[r²SCAN+rVV10] bare Mo(110), tricarbonyl(cycloheptatriene)molybdenum adsorbed on a full inhibitor layer of bis(dimethylamino)dimethylsilane (bound by SiMe2(NMe2)2 → SiC6H17N2* + ½ H2; 2.0 per nm²), less one molecule per cell,, 1.54 nm² cell (remark: the adsorbed molecule has taken so much charge that it has all but reacted): shortest adsorbate–surface C–Mo distance (C of the adsorbate, Mo of the surface) = 2.16 Å, precursor Mo height above the top non-hydrogen atom of the undisturbed layer = -2.3 Å, net Bader charge on the adsorbed molecule = -3.57 e